DFT results

DFT (r2SCAN) predicts that Zr₃C₂O (C2/m) has a resistivity × MFP, worst axis of 16.3 ×10⁻¹⁶ Ω m².